When the O_i–Se_Si pair in Si (charge +2, Cs symmetry, local vibrational mode: the 2nd highest of 2, mostly of atoms other than the defect's O) is calculated with DFT-r2SCAN, the kinetic energy fraction of the mode localized on a Si neighbor at 1.64 Å from the defect O is 0.46, the kinetic energy fraction of the mode localized on a Si neighbor at 1.59 Å from the defect O is 0.43 and the fraction of the mode's kinetic energy localized on the defect's O atom is 0.08.
We ran DFT-r2SCAN on the H_i–C_Si pair in 4H-SiC (4H polytype, charge -1, Cs symmetry, local vibrational mode: the highest of 3, mainly a stretch of C-H) and found that its fraction of the mode's kinetic energy localized on the defect's H atom is 0.93, its fraction of the mode's kinetic energy localized on the defect's C atom is 0.07 and its tilt of the defect H atom's oscillation direction away from the c-axis is 71 °.